compound & symmetry & case & observed & theory & remark & result \\
\hline
L10 platinum manganese & - & - & ordered moment 4.3 μB (for Mn, neutron diffraction) & DFT (r2SCAN) & - & largest atomic magnetic moment 4.04 μ_B; saturation magnetization 0.00 T; magnitude of the spin polarization at the Fermi level 0.00 %; energy of the lowest non-ferromagnetic order relative to the ferromagnetic state -184 meV per magnetic atom \\
MnCu2 & Pbcm & compare: mixture & - & RPBE & - & volume V from the Hammer–Hansen–Nørskov functional (RPBE) 12.93 A^3/atom; RPBE formation energy 0.020 eV atom⁻¹; maximum atomic moment m$_{max}$ at the RPBE level 3.26 μ_B \\
beta-CrPO4 & Cmcm & (111) surface & - & r²SCAN+U & - & surface energy γ 1.22 J/m² \\
C$_{8}$MnTi$_{7}$ & #225 & - & - & DFT (r2SCAN) & - & bulk elastic modulus 259 GPa \\
Co$_{2}$Ru$_{5}$ & #174 & - & - & DFT (r2SCAN) & - & largest atomic magnetic moment 1.63 μ_B; saturation magnetization 0.00 T; magnitude of the spin polarization at the Fermi level 0.00 %; energy of the lowest non-ferromagnetic order relative to the ferromagnetic state -23 meV per magnetic atom \\
Al$_{2}$La$_{2}$MnO$_{9}$Sr & #139 & - & - & hybrid DFT (HSE06) & - & HSE06 Young's modulus 333 GPa; elastic shear modulus μ at the HSE06 level 136 GPa; volumetric elastic modulus 203 GPa \\
BiGaO$_{3}$ & #221 & - & - & DD-r²SCANH with spin-orbit coupling & - & calculated E$_{gap}$ 2.17 eV \\
kagome CoSn & - & - & - & DFT (r2SCAN) & - & shear modulus G 65 GPa; E-modulus 163 GPa \\
Co$_{4}$In$_{3}$LiPd$_{2}$Zr$_{2}$ & #71 & double counting: fixed, bands: r2scan, kelvin: 600 & - & r²SCAN+DMFT at 600 K with a fixed double counting & - & percentage of magnetic-ion-derived states at the poorer edge of the DMFT gap E$_{g}$, reported as 0 if E$_{g}$ is zero or set by a wide band 0.00 % \\
MnFe2CoBe8 & P-4m2 & - & - & DFT (r2SCAN) & - & shear modulus G 149 GPa; E-modulus 329 GPa \\
LiSr3OsO6 & R-3c & transition: Néel & - & r²SCAN fit to orders & - & T_N^MF (total-energy mapping) 144 K; Curie-Weiss temperature from energy mapping -165 K; width of the magnon spectrum from mapping the energies of magnetic orders onto a spin model 25 meV; spin-wave speed c from a spin model fitted to the energies of magnetic orderings 17.1 km s⁻¹ \\
Ca$_{3}$GeHf$_{2}$ & #11 & - & - & DFT (r2SCAN) & the magnetic order is undecided & net magnetic moment μ 0.02 Bohr magnetons per atom \\